First-principles data

When tetragonal ZnSb2 (P4_12_12) is calculated with HSEsol, the total magnetic moment per atom is 0.0 μB per atom.